Relaxed structures from a DFT study of these cases:
- La on Si's site with added H near the interface of nitrided SiO2 on the polar faces of 4H-SiC
- La on Si's site near the interface of nitrided SiO2 on the polar faces of 4H-SiC

They can include metastable forms and reference structures, such as a clean host or a free molecule. Learned potentials proposed many of the starting structures, and made any amorphous part.

A periodic cell (C83H3LaN13O62Si121, charge +2, net moment 1 μB), relaxed in HSE06:
283
Lattice="11.0972 0 0 -0.4268 11.089 0 -0.4669 -0.38 26.8402" pbc="T T T"
C 7.995 0.71 0.555
C 2.031 2.068 0.734
C 3.29 7.296 0.687
C 0.209 7.953 0.676
C 10.133 2.949 0.816
C 6.337 6.53 0.755
N 5.01 1.39 0.942
C 1.218 5.065 0.881
N 8.378 8.798 0.903
N 5.409 9.578 0.886
N 10.548 10.981 0.919
N 7.098 3.622 0.986
N 4.197 4.294 0.994
N 9.25 5.834 1.02
N 2.454 10.261 0.961
Si 9.735 1.145 1.32
Si 5.028 7.865 1.287
Si 1.994 8.559 1.327
Si 10.051 9.297 1.298
Si 7.108 10.019 1.26
Si 1.58 0.334 1.373
Si 6.687 1.916 1.353
Si 3.762 2.599 1.374
Si 0.767 3.34 1.44
Si 8.778 4.148 1.438
Si 5.845 4.791 1.443
Si 2.949 5.526 1.432
Si 8.049 7.088 1.405
Si 4.143 10.771 1.372
Si -0.158 6.259 1.467
C 9.689 1.149 3.229
C 6.715 1.873 3.246
C 4.996 7.785 3.205
C 1.994 8.508 3.233
C 10.131 9.252 3.219
C 7.135 10.043 3.191
C 1.582 0.393 3.264
C 3.716 2.604 3.273
C 0.747 3.346 3.311
C 8.833 4.103 3.308
C 5.859 4.844 3.313
C 2.885 5.576 3.303
C -0.118 6.3 3.321
C 7.981 7.07 3.285
C 4.146 10.749 3.261
Si 8.843 10.503 3.843
Si 6.285 0.158 3.868
Si 3.288 0.883 3.893
Si 0.306 1.616 3.895
Si 8.41 2.371 3.887
Si 5.431 3.104 3.894
Si 2.456 3.843 3.914
Si 10.547 4.577 3.92
Si 7.56 5.343 3.921
Si 4.584 6.076 3.906
Si 1.591 6.795 3.899
Si 9.693 7.55 3.899
Si 6.702 8.313 3.853
Si 3.714 9.018 3.853
Si 0.727 9.755 3.872
C 6.292 0.161 5.771
C 3.294 0.889 5.797
C 0.308 1.623 5.801
C 8.412 2.376 5.785
C 5.436 3.112 5.787
C 2.446 3.848 5.804
C 10.545 4.59 5.804
C 7.56 5.343 5.809
C 4.577 6.077 5.804
C 1.586 6.796 5.792
C 9.692 7.55 5.79
C 6.699 8.302 5.768
C 3.716 9.019 5.763
C 0.734 9.76 5.782
C 8.843 10.504 5.756
Si 1.591 0.392 6.419
Si 9.687 1.141 6.385
Si 6.71 1.884 6.401
Si 3.734 2.618 6.395
Si 0.729 3.362 6.399
Si 8.835 4.104 6.404
Si 5.855 4.84 6.409
Si 2.869 5.572 6.411
Si -0.127 6.319 6.403
Si 7.982 7.069 6.402
Si 4.999 7.802 6.397
Si 2.009 8.517 6.378
Si 10.119 9.272 6.386
Si 7.138 10.019 6.386
Si 4.163 10.748 6.369
C 9.68 1.155 8.27
C 6.703 1.892 8.306
C 3.742 2.625 8.277
C 0.715 3.378 8.281
C 8.831 4.114 8.296
C 5.853 4.843 8.309
C 2.865 5.567 8.313
C -0.132 6.33 8.302
C 7.981 7.069 8.306
C 4.997 7.799 8.301
C 2.007 8.503 8.271
C 10.119 9.274 8.275
C 7.14 10.019 8.293
C 4.181 10.749 8.266
C 1.602 0.396 8.367
Si 2.495 10.205 8.832
Si 10.929 -0.091 8.904
Si 7.979 0.659 8.913
Si 4.996 1.389 8.908
Si 2.031 2.19 8.893
Si 10.105 2.878 8.888
Si 7.137 3.62 8.929
Si 4.153 4.342 8.928
Si 1.144 5.105 8.921
Si 9.262 5.834 8.922
Si 6.275 6.568 8.921
Si 3.294 7.289 8.914
Si 0.292 8.052 8.914
Si 8.418 8.794 8.916
Si 5.442 9.514 8.915
C 10.731 -0.12 10.725
C 2.07 2.445 10.697
C 2.783 9.91 10.675
C 7.922 0.677 10.821
C 4.962 1.387 10.835
C 10.094 2.893 10.785
C 7.146 3.633 10.848
C 4.191 4.377 10.847
C 1.117 5.178 10.839
C 9.256 5.845 10.841
C 6.274 6.57 10.824
C 3.305 7.256 10.828
C 0.276 8.083 10.844
C 8.396 8.776 10.824
C 5.469 9.484 10.839
Si 0.693 3.445 11.335
Si 9.636 1.169 11.371
Si 6.681 1.916 11.44
Si 3.731 2.686 11.439
Si 2.86 5.559 11.434
Si 7.963 7.077 11.413
Si 10.068 9.312 11.439
Si 7.147 10.026 11.44
Si 8.866 4.123 11.463
Si 5.875 4.865 11.453
Si -0.165 6.359 11.485
Si 4.995 7.763 11.473
Si 1.998 8.407 11.477
Si 4.265 10.733 11.482
La 1.739 0.35 11.604
C 0.875 3.087 13.134
C 9.679 1.162 13.299
C 6.715 1.919 13.319
C 2.834 5.562 13.343
C 7.959 7.106 13.28
C 7.091 10.036 13.337
C 3.75 2.593 13.418
C 8.891 4.138 13.441
C 5.871 4.856 13.364
C -0.178 6.383 13.44
C 4.949 7.747 13.401
C 1.956 8.519 13.371
C 10.114 9.376 13.386
C 4.107 10.746 13.395
Si 0.29 1.539 13.826
Si 2.418 3.817 13.771
Si 7.57 5.396 13.894
Si 9.608 7.686 13.939
Si 3.673 8.993 13.945
Si 8.774 10.555 13.946
Si 6.272 0.203 13.971
Si 8.423 2.404 13.951
Si 5.476 3.15 14.015
Si 4.548 5.993 14.039
Si 1.556 6.75 14.043
Si 6.664 8.302 13.961
C 1.566 0.382 14.151
Si 3.345 0.909 14.224
Si 0.69 9.695 14.244
Si 10.436 4.823 14.304
C 0.714 3.673 14.625
H 6.66 8.3 15.44
H 0.654 2.961 15.468
O 7.767 5.537 15.518
O 8.49 2.203 15.582
O 3.449 8.898 15.564
O 8.616 10.751 15.582
N 6.39 0.45 15.702
O 4.504 5.657 15.666
N 9.363 7.839 15.652
O 3.78 1.022 15.785
N 5.474 3.151 15.764
N 1.642 6.678 15.815
N 0.705 9.223 15.918
Si 8.006 0.765 16.218
O 10.291 5.386 16.168
Si 2.139 8.303 16.312
Si 5.212 1.531 16.37
Si 8.852 6.374 16.355
Si 4.999 4.511 16.742
Si 10.413 8.67 16.757
Si 0.58 6.11 17.057
O -0.174 7.404 17.647
O 6.075 5.207 17.727
O 7.987 0.864 17.788
O 3.899 3.892 17.801
O 8.294 6.598 17.803
O 2.57 8.188 17.822
O 9.793 9.571 17.919
O 5.099 1.601 17.976
O 1.004 5.462 18.493
Si 6.884 6.315 18.57
O 6.054 7.695 18.669
O 0.305 0.579 18.816
Si 4.034 2.57 18.767
O 2.604 1.831 18.865
Si 7.633 0.359 19.284
Si 2.467 8.715 19.338
O 2.049 10.27 19.283
O 6.027 10.326 19.282
Si 10.028 10.426 19.274
Si 1.773 0.628 19.517
Si 5.557 8.825 19.729
O 8.581 10.807 19.791
O 3.96 8.682 19.934
O 7.399 5.767 19.977
Si 0.626 6.235 19.975
O 1.392 7.686 19.994
O 7.397 1.69 20.146
O 10.099 6.117 20.093
O 4.561 2.831 20.25
O -0.358 9.783 20.605
Si 8.775 5.45 20.781
O 8.902 3.83 20.854
O 1.515 0.792 21.115
O 6.231 8.467 21.133
Si 7.889 2.663 21.357
O 1.16 5.573 21.358
Si 5.099 2.605 21.762
Si 0.248 10.678 21.846
O 6.525 3.361 21.89
O 5.409 1.062 22.159
O 8.572 6.071 22.238
O 7.673 10.371 22.179
O 8.611 1.805 22.517
Si 6.636 9.189 22.508
O 10.566 0.123 22.748
O 3.974 3.108 22.777
O 1.275 9.912 22.826
Si 9.001 0.316 23.018
Si 1.276 5.745 22.973
O 5.351 9.813 23.245
O 2.318 6.895 23.422
O 7.332 8.11 23.433
Si 5.296 0.227 23.546
O 1.825 4.349 23.534
Si 7.729 6.565 23.508
O 6.402 5.661 23.691
O -0.105 6.1 23.723
O 3.746 0.189 23.916
Si 3.174 3.656 24.054
Si 2.046 10.346 24.192
O 8.657 0.007 24.584
O 4.569 7.296 24.636
O 6.172 0.86 24.771
O 4.185 4.673 24.793
Si 5.282 5.853 24.829
O 8.644 6.52 24.816
Si 2.975 7.494 24.769
O 2.546 9.021 24.938
O 2.644 2.533 25.086
Si 10.136 6.045 25.097
O 1.52 0.128 25.152
O -0.048 2.155 25.23
O 8.288 2.364 25.36
Si 7.625 0.863 25.515
O 9.999 4.469 25.484
Si 1.427 1.651 25.698
Si 9.746 2.913 25.836
O 2.553 6.691 26.126
O -0.287 7.141 26.125
O 6.096 5.895 26.216
H 0.792 4.684 26.632

A periodic cell (C83H3LaN13O62Si121, charge +1), relaxed in HSE06:
283
Lattice="11.0972 0 0 -0.4268 11.089 0 -0.4669 -0.38 26.8402" pbc="T T T"
C 7.985 0.708 0.546
C 2.022 2.066 0.727
C 3.281 7.298 0.695
C 0.199 7.954 0.683
C 10.124 2.947 0.808
C 6.331 6.529 0.756
N 4.999 1.384 0.934
C 1.209 5.066 0.874
N 8.367 8.795 0.899
N 5.398 9.575 0.881
N 10.538 10.977 0.91
N 7.087 3.617 0.978
N 4.186 4.291 0.988
N 9.241 5.833 1.018
N 2.443 10.257 0.955
Si 9.724 1.142 1.312
Si 6.675 1.91 1.347
Si 5.019 7.863 1.29
Si 1.985 8.557 1.335
Si 10.04 9.295 1.299
Si 7.097 10.015 1.257
Si 1.57 0.33 1.365
Si 3.753 2.596 1.369
Si 0.758 3.339 1.431
Si 8.767 4.145 1.432
Si 5.835 4.788 1.438
Si 2.939 5.525 1.43
Si 8.039 7.086 1.408
Si 4.132 10.766 1.369
Si -0.167 6.258 1.467
C 9.675 1.142 3.216
C 6.703 1.864 3.238
C 4.984 7.782 3.205
C 1.984 8.504 3.233
C 10.118 9.246 3.213
C 7.12 10.037 3.186
C 1.57 0.386 3.254
C 3.706 2.599 3.265
C 0.737 3.342 3.298
C 8.82 4.098 3.298
C 5.847 4.84 3.304
C 2.875 5.573 3.298
C -0.128 6.296 3.317
C 7.969 7.066 3.282
C 4.134 10.741 3.256
Si 8.828 10.494 3.837
Si 6.27 0.15 3.871
Si 3.278 0.876 3.887
Si 0.292 1.612 3.878
Si 8.396 2.364 3.878
Si 5.423 3.099 3.887
Si 2.446 3.839 3.906
Si 10.535 4.572 3.911
Si 7.547 5.339 3.917
Si 4.574 6.073 3.904
Si 1.582 6.793 3.902
Si 9.68 7.544 3.896
Si 6.689 8.308 3.858
Si 3.702 9.013 3.861
Si 0.714 9.747 3.868
C 8.824 10.487 5.745
C 6.27 0.148 5.773
C 3.281 0.88 5.785
C 0.29 1.615 5.772
C 8.397 2.365 5.77
C 5.43 3.106 5.774
C 2.439 3.844 5.789
C 10.531 4.582 5.788
C 7.545 5.335 5.8
C 4.569 6.073 5.797
C 1.576 6.794 5.793
C 9.676 7.539 5.782
C 6.684 8.292 5.77
C 3.702 9.011 5.77
C 0.718 9.744 5.77
Si 1.571 0.379 6.387
Si 9.67 1.125 6.361
Si 6.696 1.87 6.4
Si 3.73 2.612 6.376
Si 0.717 3.353 6.373
Si 8.819 4.095 6.39
Si 5.842 4.833 6.409
Si 2.864 5.57 6.406
Si -0.139 6.311 6.396
Si 7.967 7.059 6.405
Si 4.984 7.794 6.412
Si 1.998 8.515 6.403
Si 10.103 9.257 6.38
Si 7.119 10.008 6.394
Si 4.139 10.738 6.394
C 9.66 1.126 8.235
C 3.745 2.619 8.247
C 0.71 3.363 8.248
C 1.573 0.376 8.296
C 6.691 1.873 8.3
C 8.813 4.1 8.271
C 5.838 4.832 8.306
C 2.865 5.567 8.298
C -0.144 6.318 8.284
C 7.968 7.053 8.306
C 4.981 7.788 8.314
C 1.994 8.509 8.295
C 10.102 9.251 8.266
C 7.117 10.003 8.299
C 4.142 10.738 8.288
Si 2.032 2.135 8.79
Si 10.082 2.848 8.832
Si 10.926 -0.109 8.854
Si 7.968 0.64 8.912
Si 4.982 1.372 8.917
Si 7.118 3.602 8.92
Si 4.136 4.332 8.93
Si 1.149 5.103 8.878
Si 9.255 5.816 8.916
Si 6.261 6.556 8.934
Si 3.275 7.288 8.95
Si 0.284 8.035 8.922
Si 8.402 8.778 8.921
Si 5.41 9.506 8.943
Si 2.446 10.22 8.925
C 2.096 2.314 10.59
C 10.75 -0.149 10.688
C 10.079 2.844 10.697
C 7.939 0.646 10.825
C 4.97 1.367 10.836
C 7.128 3.603 10.824
C 1.147 5.136 10.767
C 9.261 5.809 10.825
C 6.264 6.553 10.838
C 0.277 8.033 10.845
C 8.393 8.77 10.831
C 2.549 10.11 10.768
C 4.151 4.345 10.857
C 3.277 7.254 10.87
C 5.429 9.485 10.862
Si 0.701 3.383 11.155
Si 9.639 1.166 11.405
Si 6.675 1.887 11.441
Si 8.852 4.075 11.421
Si 7.977 7.043 11.436
Si 3.736 2.629 11.47
Si 5.869 4.834 11.477
Si 2.84 5.544 11.493
Si -0.14 6.303 11.48
Si 4.978 7.756 11.498
Si 1.99 8.483 11.481
Si 10.092 9.251 11.46
Si 7.117 10.004 11.46
Si 4.152 10.716 11.472
La 1.511 0.503 11.896
C 0.747 3.231 12.905
C 9.754 1.168 13.33
C 6.681 1.891 13.315
C 8.902 4.054 13.34
C 7.996 7.066 13.303
C 3.657 2.589 13.426
C 5.896 4.835 13.386
C 2.815 5.512 13.426
C -0.134 6.258 13.424
C 4.958 7.73 13.423
C 1.944 8.523 13.4
C 10.139 9.333 13.405
C 7.107 10.019 13.351
C 4.091 10.733 13.414
Si 8.414 2.361 13.914
Si 2.204 3.76 13.906
Si -0.382 4.402 13.872
Si 7.657 5.334 13.921
Si 6.259 0.175 13.974
Si 5.435 3.136 14.013
Si 9.675 7.582 13.973
Si 6.693 8.269 13.976
Si 3.668 8.978 13.968
Si 8.809 10.555 13.951
Si 4.547 5.967 14.058
Si 1.55 6.729 14.1
Si 0.301 1.893 14.16
C 1.544 0.46 14.258
Si 3.363 0.908 14.266
Si 0.699 9.706 14.285
C 0.701 3.451 15.227
O 7.939 5.434 15.531
H 6.713 8.265 15.456
O 8.463 2.19 15.55
O 3.462 8.886 15.588
O 8.623 10.739 15.588
N 6.388 0.434 15.711
O 4.54 5.672 15.691
N 9.509 7.741 15.687
O 3.79 1.015 15.827
N 5.464 3.143 15.766
N 1.611 6.713 15.883
N 0.739 9.296 15.963
Si 8.009 0.76 16.206
H 0.683 3.485 16.312
Si 5.229 1.528 16.388
Si 8.973 6.283 16.44
Si 2.151 8.32 16.364
Si 5.025 4.517 16.749
O 10.327 5.392 16.713
Si 10.455 8.684 16.796
Si 0.588 6.173 17.214
O 6.112 5.203 17.732
O 7.99 0.888 17.778
O 3.925 3.916 17.818
O 8.219 6.76 17.75
O -0.003 7.579 17.794
O 2.643 8.249 17.871
O 9.745 9.624 17.892
O 5.115 1.617 17.998
Si 6.88 6.364 18.548
O 1.148 5.573 18.631
O 5.978 7.697 18.695
O 0.323 0.605 18.791
Si 4.05 2.598 18.775
O 2.612 1.88 18.884
Si 10.03 10.462 19.244
Si 7.651 0.404 19.281
O 2.072 10.328 19.303
O 6.066 10.35 19.302
Si 2.5 8.777 19.381
Si 1.776 0.672 19.515
Si 5.567 8.857 19.748
O 9.036 -0.2 19.805
O 7.446 5.821 19.946
Si 0.688 6.322 20.049
O 3.979 8.78 20.014
O 7.406 1.743 20.139
O 10.149 6.191 20.139
O 1.457 7.773 20.116
O 4.575 2.863 20.263
O -0.36 9.812 20.581
Si 8.806 5.511 20.77
O 8.918 3.886 20.862
O 1.492 0.834 21.113
O 6.273 8.476 21.137
Si 7.907 2.712 21.347
O 1.189 5.608 21.415
Si 5.115 2.64 21.768
Si 0.242 10.7 21.824
O 6.541 3.396 21.902
O 5.423 1.094 22.16
O 8.568 6.12 22.234
O 7.662 10.413 22.173
O 8.63 1.844 22.506
Si 6.645 9.217 22.506
O 10.566 0.131 22.746
O 3.99 3.138 22.791
O 1.272 9.934 22.807
Si 9.004 0.35 23.005
Si 1.288 5.768 23.016
O 5.346 9.831 23.23
Si 5.295 0.245 23.533
Si 7.728 6.604 23.503
O 2.332 6.917 23.452
O 7.344 8.156 23.454
O 1.83 4.371 23.584
O 6.393 5.709 23.682
O -0.102 6.121 23.747
O 3.742 0.213 23.894
Si 3.187 3.673 24.072
Si 2.043 10.368 24.171
O 8.658 0.032 24.571
O 4.576 7.327 24.68
O 6.164 0.867 24.77
O 4.196 4.696 24.809
Si 5.289 5.879 24.836
O 8.634 6.534 24.818
Si 2.981 7.527 24.79
O 2.551 9.056 24.935
O 1.516 0.146 25.134
O 2.658 2.541 25.096
Si 10.122 6.055 25.105
O -0.046 2.175 25.224
O 8.278 2.375 25.358
Si 7.619 0.871 25.508
O 9.982 4.478 25.485
Si 1.427 1.663 25.692
Si 9.738 2.92 25.831
O 2.537 6.718 26.134
O -0.298 7.149 26.134
O 6.111 5.9 26.218
H 0.783 4.689 26.625

A periodic cell (C83H3LaN13O62Si121, net moment 1 μB), relaxed in HSE06:
283
Lattice="11.0972 0 0 -0.4268 11.089 0 -0.4669 -0.38 26.8402" pbc="T T T"
C 7.989 0.707 0.543
C 2.025 2.066 0.724
C 3.284 7.298 0.693
C 0.202 7.953 0.68
C 10.127 2.946 0.805
C 6.333 6.529 0.753
N 5.003 1.384 0.93
C 1.211 5.066 0.869
N 8.371 8.795 0.896
N 5.402 9.574 0.877
N 10.542 10.977 0.906
N 7.09 3.617 0.972
N 4.189 4.291 0.982
N 9.244 5.833 1.012
N 2.447 10.256 0.951
Si 9.728 1.141 1.313
Si 6.679 1.91 1.347
Si 5.022 7.863 1.293
Si 1.988 8.557 1.336
Si 10.043 9.295 1.301
Si 7.101 10.014 1.26
Si 1.574 0.329 1.367
Si 3.757 2.595 1.369
Si 0.761 3.339 1.431
Si 8.77 4.145 1.431
Si 5.838 4.787 1.437
Si 2.942 5.524 1.429
Si 8.042 7.086 1.408
Si 4.136 10.765 1.371
Si -0.165 6.258 1.467
C 9.679 1.142 3.213
C 6.707 1.863 3.233
C 4.988 7.782 3.203
C 1.987 8.505 3.231
C 10.122 9.247 3.211
C 7.124 10.037 3.184
C 1.574 0.386 3.251
C 3.71 2.598 3.26
C 0.74 3.342 3.293
C 8.823 4.098 3.293
C 5.851 4.841 3.299
C 2.878 5.574 3.293
C -0.125 6.297 3.312
C 7.972 7.067 3.278
C 4.138 10.741 3.253
Si 8.832 10.494 3.842
Si 6.274 0.149 3.874
Si 3.281 0.876 3.89
Si 0.296 1.611 3.882
Si 8.4 2.363 3.88
Si 5.428 3.1 3.885
Si 2.45 3.84 3.905
Si 10.537 4.573 3.909
Si 7.551 5.339 3.917
Si 4.578 6.073 3.905
Si 1.585 6.793 3.904
Si 9.683 7.545 3.899
Si 6.693 8.308 3.861
Si 3.705 9.013 3.865
Si 0.718 9.748 3.874
C 8.829 10.488 5.743
C 6.275 0.147 5.771
C 3.285 0.88 5.781
C 0.294 1.615 5.771
C 8.402 2.364 5.767
C 5.438 3.106 5.766
C 2.443 3.844 5.783
C 10.532 4.585 5.781
C 7.549 5.337 5.795
C 4.573 6.073 5.793
C 1.579 6.795 5.789
C 9.679 7.542 5.778
C 6.687 8.292 5.769
C 3.705 9.011 5.769
C 0.722 9.747 5.772
Si 1.576 0.38 6.405
Si 9.676 1.123 6.37
Si 6.701 1.869 6.403
Si 3.738 2.612 6.37
Si 0.718 3.356 6.368
Si 8.822 4.095 6.391
Si 5.847 4.834 6.41
Si 2.868 5.57 6.408
Si -0.138 6.314 6.397
Si 7.971 7.06 6.409
Si 4.987 7.795 6.417
Si 2.001 8.516 6.41
Si 10.108 9.26 6.391
Si 7.125 10.007 6.402
Si 4.142 10.738 6.4
C 9.665 1.124 8.236
C 3.757 2.621 8.232
C 0.707 3.371 8.234
C 1.578 0.38 8.31
C 6.694 1.871 8.296
C 8.815 4.1 8.266
C 5.843 4.833 8.3
C 2.869 5.567 8.293
C -0.144 6.321 8.277
C 7.971 7.054 8.302
C 4.984 7.787 8.313
C 1.996 8.506 8.293
C 10.108 9.253 8.268
C 7.124 10.001 8.299
C 4.147 10.736 8.287
Si 2.038 2.15 8.765
Si 10.083 2.845 8.833
Si 10.923 -0.11 8.9
Si 7.973 0.639 8.923
Si 4.984 1.369 8.919
Si 7.121 3.599 8.921
Si 4.143 4.333 8.928
Si 1.149 5.11 8.874
Si 9.257 5.815 8.918
Si 6.266 6.556 8.937
Si 0.285 8.038 8.932
Si 8.41 8.777 8.935
Si 2.456 10.211 8.948
Si 3.277 7.287 8.957
Si 5.417 9.505 8.951
C 2.141 2.484 10.54
C 10.076 2.837 10.692
C 10.289 10.927 10.705
C 7.922 0.65 10.826
C 4.958 1.361 10.833
C 7.125 3.597 10.819
C 1.142 5.161 10.756
C 9.26 5.803 10.822
C 6.268 6.545 10.834
C 0.275 8.039 10.845
C 8.393 8.746 10.836
C 2.591 10.062 10.767
C 4.169 4.353 10.851
C 3.282 7.236 10.869
C 5.45 9.477 10.861
Si 0.679 3.426 11.152
Si 9.638 1.136 11.4
Si 6.665 1.877 11.439
Si 8.851 4.067 11.418
Si 7.973 7.038 11.434
Si 3.766 2.655 11.478
Si 5.876 4.836 11.472
Si 2.844 5.54 11.488
Si -0.145 6.318 11.477
Si 4.981 7.75 11.492
Si 2 8.478 11.479
Si 10.082 9.27 11.454
Si 7.13 9.995 11.457
Si 4.157 10.689 11.47
La 1.572 0.574 11.767
C 0.746 3.226 12.886
C 9.745 1.162 13.326
C 6.675 1.883 13.312
C 8.899 4.045 13.334
C 7.994 7.054 13.303
C 7.109 10.012 13.35
C 3.655 2.582 13.42
C 5.896 4.826 13.382
C 2.814 5.5 13.419
C -0.137 6.247 13.419
C 4.959 7.721 13.417
C 1.943 8.506 13.399
C 10.133 9.319 13.405
C 4.093 10.721 13.411
Si 8.414 2.349 13.905
Si 2.198 3.747 13.895
Si -0.38 4.383 13.862
Si 7.657 5.323 13.915
Si 8.815 10.547 13.946
Si 6.253 0.163 13.966
Si 5.428 3.125 14.004
Si 4.546 5.96 14.048
Si 9.675 7.577 13.965
Si 6.693 8.262 13.969
Si 3.664 8.969 13.959
Si 0.325 1.85 14.128
Si 1.548 6.721 14.086
C 1.538 0.442 14.187
Si 3.322 0.882 14.253
Si 0.702 9.735 14.262
C 0.702 3.423 15.206
H 6.71 8.256 15.45
O 8.451 2.188 15.546
O 7.934 5.418 15.53
O 3.467 8.864 15.583
O 8.618 10.731 15.587
N 6.384 0.424 15.707
O 4.543 5.668 15.687
N 9.506 7.722 15.684
O 3.784 1.008 15.811
N 5.459 3.135 15.761
N 1.613 6.691 15.876
N 0.737 9.274 15.947
Si 8.005 0.754 16.191
H 0.687 3.461 16.292
Si 2.143 8.307 16.341
Si 5.218 1.515 16.369
Si 8.974 6.266 16.43
Si 5.021 4.506 16.735
O 10.324 5.371 16.714
Si -0.633 8.667 16.778
Si 0.588 6.157 17.198
O 6.102 5.189 17.735
O 8.222 6.736 17.749
O 7.992 0.881 17.769
O 3.92 3.91 17.812
O -0.004 7.559 17.789
O 2.635 8.238 17.855
O 9.751 9.601 17.887
O 5.106 1.604 17.985
Si 6.878 6.349 18.537
O 1.146 5.559 18.625
O 5.98 7.686 18.69
O 0.312 0.597 18.791
Si 4.045 2.587 18.756
O 2.604 1.874 18.878
Si 10.025 10.445 19.231
Si 7.651 0.392 19.263
O 2.065 10.32 19.296
O 6.062 10.342 19.294
Si 2.495 8.767 19.359
Si 1.769 0.664 19.502
Si 5.561 8.849 19.734
O 9.03 -0.22 19.797
O 7.438 5.813 19.945
Si 0.684 6.317 20.03
O 3.974 8.773 19.998
O 7.406 1.727 20.133
O 10.145 6.184 20.136
O 1.456 7.766 20.108
O 4.569 2.846 20.251
O -0.365 9.803 20.577
Si 8.802 5.503 20.759
O 8.915 3.876 20.854
O 1.491 0.826 21.104
O 6.26 8.473 21.131
Si 7.904 2.701 21.335
O 1.183 5.607 21.406
Si 5.111 2.63 21.753
Si 0.24 10.694 21.813
O 6.537 3.385 21.889
O 5.421 1.086 22.156
O 8.568 6.106 22.229
O 7.662 10.404 22.171
O 8.626 1.837 22.499
Si 6.641 9.209 22.498
O 10.565 0.126 22.74
O 3.99 3.131 22.782
O 1.27 9.933 22.803
Si 9.003 0.344 22.999
Si 1.285 5.766 23.005
O 5.348 9.826 23.231
O 2.328 6.915 23.447
O 7.34 8.145 23.443
Si 5.297 0.241 23.531
Si 7.729 6.595 23.496
O 1.831 4.369 23.572
O 6.395 5.699 23.68
O -0.102 6.117 23.744
O 3.744 0.209 23.892
Si 3.187 3.669 24.061
Si 2.042 10.366 24.165
O 8.659 0.028 24.567
O 4.575 7.322 24.662
O 6.168 0.864 24.765
O 4.196 4.691 24.799
Si 5.288 5.875 24.831
O 8.636 6.532 24.811
Si 2.981 7.524 24.784
O 2.551 9.053 24.927
O 1.517 0.145 25.129
O 2.657 2.538 25.086
Si 10.123 6.053 25.103
O -0.044 2.174 25.22
O 8.282 2.371 25.353
Si 7.623 0.867 25.507
O 9.982 4.475 25.479
Si 1.429 1.661 25.691
Si 9.741 2.917 25.83
O 2.543 6.718 26.129
O -0.297 7.149 26.128
O 6.107 5.904 26.213
H 0.787 4.689 26.621
